{"compound": "pristine molybdenum (110) substrate", "system": "surface Mo atom (bonded to 10 Mo, and to O of the adsorbate; level with the adsorbate-free surface's top heavy atom; one of 2 alike) beside reacted H2O (split into OH (on Mo) and H (on Mo)), coverage 0.89 per nm²", "method": "r2SCAN ΔSCF on r2SCAN+rVV10 geometries", "remark": "other products may be lower", "Mo 3d5/2 XPS peak position on a Fermi-referenced binding-energy scale calibrated with one measured line [eV]": 227.82, "binding energy offset of the molybdenum 3d5/2 photoemission peak from the substrate's own peak [eV]": -0.08, "initial-state contribution to the substrate-referenced molybdenum 3d5/2 binding-energy shift [eV]": 0.04, "final-state contribution to the Mo 3d5/2 core-level shift relative to the substrate peak [eV]": -0.12}